According to HSE06 hybrid DFT, a neutral Ba-site vacancy (V_Ba) (site 1 of 3) in SnAg₂Ba₅ (space group Fmmm) (32-atom host supercell, chemical potentials taken from the elemental phases) (remark: doubtful: it includes the strain energy of another functional's geometry) has a defect formation energy of 0.5 eV.
According to r²SCAN+rVV10, a neutral Cd-site vacancy (V_Cd) (site 5 of 5) in Cd₅PbS₂Se₄ (space group Cm) (36-atom host supercell, chemical potentials taken from the elemental phases) (remark: doubtful: it includes the strain energy of another functional's geometry) has a defect formation energy of 3.1 eV.
At the GGA-PBEsol level, neutral Mo on the Ir site (Mo_Ir) in IrCr₄Mo (space group F-43m) (24-atom host supercell, chemical potentials taken from the elemental phases) shows a defect formation energy of 0.9 eV.
At the HSE06 hybrid DFT level, a neutral Mg-site vacancy (V_Mg) (next to 6 Ga, 2 In and 4 Mg) in Ga₅InMg₆ (space group C2/m) (24-atom host supercell, chemical potentials taken from the elemental phases) (remark: doubtful: it includes the strain energy of another functional's geometry) shows a defect formation energy of 0.6 eV.
According to GGA-PBEsol, a neutral Cu-on-Pd antisite in PdCuGaO4 (space group Imma) (28-atom cell, from the pure elements) (remark: doubtful) has a defect formation energy of 0.0 eV.
At the WC level, a neutral Sn-site vacancy (V_Sn) (site 2 of 2) in Sn₄PbMgSe₆ (space group P2/m) (24-atom host supercell, chemical potentials taken from the elemental phases) (remark: doubtful: it includes the strain energy of another functional's geometry) shows a defect formation energy of 1.0 eV.
According to HSE06 hybrid DFT, a neutral Br-site vacancy (V_Br) in PbRb₄Br₆ (space group R-3c) (44-atom host supercell, chemical potentials taken from the elemental phases) (remark: doubtful: it includes the strain energy of another functional's geometry) has a defect formation energy of 3.2 eV.
At the rVV10 level, neutral Hf on the Sn site (Hf_Sn) in PtSnHfS₆ (space group P3m1) (36-atom host supercell, chemical potentials taken from the elemental phases) shows a defect formation energy of -3.0 eV.